Calculated properties

compound	symmetry	method	remark	formation energy [eV per atom]
NiCo2	Fd-3m, no. 227	RPA@PBEsol	doubtful: it includes the strain energy of another functional's geometry	0.23